With r2SCAN, we obtain for Y2ScInN4 [Cmmm] (-3% uniaxial strain along [010]) a lattice constant a of 6.771 Å, a lattice constant b of 9.243 Å, a lattice constant c of 3.398 Å, a density of 6.147 g/cm³, a mean distance to the nearest neighbour of 2.298 Å and a shortest distance from In to its first shell of neighbours of 2.364 Å.